With r2SCAN, we obtain for LaSr₂SbO₆ in R3̄ a principal EFG component Vzz at the O site of 6.56 ×10²¹ V/m², an asymmetry parameter of the electric field gradient at O of 0.36, an O quadrupolar coupling constant CQ (absolute value) of 4.06 MHz and a highest NQR transition frequency for O of 1.19 MHz.
Calculations on Pa₂Tl₃NaS₆ in C2/m with r2SCAN+rVV10 yield a principal EFG component Vzz at the Na site of 0.74 ×10²¹ V/m², an asymmetry parameter of the electric field gradient at Na of 0.26, a Na quadrupolar coupling constant CQ (absolute value) of 1.86 MHz and a highest NQR transition frequency for Na of 0.942 MHz.